First-principles data

Sn(100)/TaN-ended TaN(11−21) (ε-TaN structure); r²SCAN+rVV10; interface separation energy 1.79 J/m²; work of adhesion (capped at twice the metal surface energy) 1.19 J/m²; equilibrium wetting angle θeq 0 degrees; equilibrium interfacial distance d0 2.51 Å
film of Au(111) (Fm-3m) on Bi2Se3O10(100) (C2/c), lattice match 2; r²SCAN+rVV10 (remark: this method failed a lab check: work of separation); work of separation per unit area 0.279 J/m²
Fm-3m Al(110) on I-42d AgGaS2(101); r²SCAN+rVV10 (remark: this method failed a lab check: work of separation); work of separation per unit area 1.38 J/m²
P4/nmm BaHBr(001) on Fm-3m PbSe(100); r²SCAN+rVV10; work of separation per unit area 0.403 J/m²; minimum interfacial distance 3.14 Å; interface dipole 0.192 eV
film of TiGa3(112) (I4/mmm) on PrN(100) (Fm-3m); r²SCAN+rVV10 (remark: this method failed a lab check: work of separation); work of separation per unit area 1.79 J/m²
film of Se(10-10) (P3_121) on HfS2(0001) (P-3m1); r²SCAN+rVV10; work of separation per unit area 0.252 J/m²; minimum interfacial distance 3.23 Å; interface dipole -0.260 eV
film of LaTe(100) (Fm-3m) on W(100) (Im-3m); r²SCAN+rVV10; work of separation per unit area 2.76 J/m²; minimum interfacial distance 2.87 Å; contact potential difference Φ(LaTe) − Φ(W) -1.48 eV
film of Zn2SnO4(101) (Imma) [spinel (111)] on CaSnO3(01-12) (R-3); r²SCAN+rVV10; work of separation per unit area 1.66 J/m²; minimum interfacial distance 1.93 Å; interface dipole -0.129 eV
film of GdGaO3(001) (Pnma) on GeSe(001) (Pnma); r²SCAN+rVV10; work of separation per unit area 0.703 J/m²; minimum interfacial distance 1.88 Å; interface dipole -0.0457 eV
film of CdAs2O6(10-11) (P-31m) on Rb2O(110) (Fm-3m), lattice match 2; r²SCAN+rVV10; work of separation per unit area 1.39 J/m²; minimum interfacial distance 1.69 Å; interface dipole 2.60 eV
Fm-3m YN(100) on P4mm BaTiO3(100); r²SCAN+rVV10; work of separation per unit area 1.65 J/m²; minimum interfacial distance 1.95 Å; interface dipole -1.76 eV
film of YH2(111) (Fm-3m) on Te2O5(001) (P2_1); r²SCAN+rVV10 (remark: this method failed a lab check: work of separation); work of separation per unit area 3.42 J/m²
film of Ni(111) (Fm-3m) on MgPSe3(0001) (R-3); r²SCAN+rVV10 (remark: this method failed a lab check: work of separation); work of separation per unit area 1.25 J/m²
P42/mnm MnO2(100) on P4mm BaTiO3(100); r²SCAN+rVV10; work of separation per unit area 1.34 J/m²; minimum interfacial distance 1.89 Å; interface dipole 1.37 eV
film of Na2O(110) (Fm-3m) on AgSbF6(110) (Ia-3); r²SCAN+rVV10; work of separation per unit area 1.54 J/m²; minimum interfacial distance 1.86 Å; interface dipole -2.30 eV
film of BaSb2O6(10-11) (P-31m) on SnTe(110) (Fm-3m); r²SCAN+rVV10; work of separation per unit area 0.479 J/m²; minimum interfacial distance 2.11 Å; interface dipole 0.126 eV
film of TiN(100) (Fm-3m) on HfH2(101) (I4/mmm); r²SCAN+rVV10; work of separation per unit area 2.02 J/m²; minimum interfacial distance 1.98 Å; contact potential difference Φ(TiN) − Φ(HfH2) -0.994 eV
film of BeTe(111)A (F-43m) on BaO2H2(001) (P2_1/c), lattice match 2; r²SCAN+rVV10; work of separation per unit area 1.24 J/m²; minimum interfacial distance 1.58 Å; interface dipole 2.53 eV
film of InPO4(011) (Cmcm) on Sr4P2O(001) (I4/mmm); r²SCAN+rVV10; work of separation per unit area 1.37 J/m²; minimum interfacial distance 2.29 Å; interface dipole 2.06 eV
Fm-3m NbN(100) on R-3m KLaO2(0001); r²SCAN+rVV10 (remark: this method failed a lab check: work of separation); work of separation per unit area 0.294 J/m²
film of Ta2AlC(0001) (P6_3/mmc) on Os(0001) (P6_3/mmc); r²SCAN+rVV10; work of separation per unit area 6.40 J/m²; minimum interfacial distance 2.58 Å; contact potential difference Φ(Ta2AlC) − Φ(Os) -0.409 eV
film of BaO(100) (Fm-3m) on FeSi(100) (P2_13); r²SCAN+rVV10; work of separation per unit area 1.11 J/m²; minimum interfacial distance 1.70 Å; interface dipole -2.95 eV
Fm-3m CdF2(110) on I-42d CuInS2(110); r²SCAN+rVV10; work of separation per unit area 1.18 J/m²; minimum interfacial distance 2.11 Å; interface dipole -0.921 eV
film of SrCuAs(10-10) (P6_3/mmc) on BaO(100) (Fm-3m); r²SCAN+rVV10; work of separation per unit area 0.677 J/m²; minimum interfacial distance 1.97 Å; interface dipole 1.92 eV